Computed values

Calculations on gaseous CuO(hfac) (hfac: hexafluoroacetylacetonate) with PW6B95-D3(BJ)//ωB97X-D3(BJ) (remark: the singlet is spin-contaminated, so the true gap may be twice this) yield a singlet–triplet gap (E_S − E_T) of 25.8 kJ/mol. Calculations on gaseous Ni(N(CH3)2)Cl with r²SCAN-D4//ωB97X-D3(BJ) (remark: the singlet is spin-contaminated, so the true gap may be twice this) yield a singlet–triplet gap (E_S − E_T) of 35.0 kJ/mol. Calculations on gaseous Mo(GeH3O)(OH)Cl2 with PW6B95-D3(BJ)//ωB97X-D3(BJ) (remark: the singlet is spin-contaminated, so the true gap may be twice this) yield a singlet–triplet gap (E_S − E_T) of 31.3 kJ/mol. With PW6B95-D3(BJ)//ωB97X-D3(BJ), we obtain for gaseous Ru(OH)F5 (remark: the singlet is spin-contaminated, so the true gap may be twice this; spin-contaminated) a singlet–triplet gap (E_S − E_T) of 23.2 kJ/mol. With PW6B95-D3(BJ)//ωB97X-D3(BJ), we obtain for gaseous NiH(Me-amd) (Me-amd: N,N'-dimethylacetamidinate) (remark: the singlet is spin-contaminated, so the true gap may be twice this) a singlet–triplet gap (E_S − E_T) of 19.1 kJ/mol. Calculations on gaseous Ni(acac)I (acac: acetylacetonate) with PW6B95-D3(BJ)//ωB97X-D3(BJ) (remark: the singlet is spin-contaminated, so the true gap may be twice this) yield a singlet–triplet gap (E_S − E_T) of 33.3 kJ/mol. Calculations on gaseous Ni(Me-amd)I (Me-amd: N,N'-dimethylacetamidinate) with PW6B95-D3(BJ)//ωB97X-D3(BJ) (remark: the singlet is spin-contaminated, so the true gap may be twice this) yield a singlet–triplet gap (E_S − E_T) of 31.5 kJ/mol.